Computed values

Compound; Symmetry; Method; Remark; B/G ratio; Longitudinal acoustic velocity [km/s]; Speed of sound (transverse waves) [km/s]; Average sound velocity [km/s]; Debye temperature θD [K]; Minimum lattice thermal conductivity κ_min [W/m·K]
C12H12N2O16Yb2; P-1; r2SCAN+rVV10; -; 2.14; 4.36; 2.34; 2.61; 366; 1.1
V3Mn4Fe; P4/mmm; r2SCAN; metallic, and in good metals electrons carry most of the heat; 1.27; 5.27; 3.27; 3.60; 455; 1.2
HfFeCoB2; I-4m2; r2SCAN; metallic, and in good metals electrons carry most of the heat; 1.49; 6.37; 3.79; 4.20; 574; 1.6
half-Heusler YAuSn; -; r2SCAN; -; 1.94; 4.10; 2.26; 2.52; 257; 0.56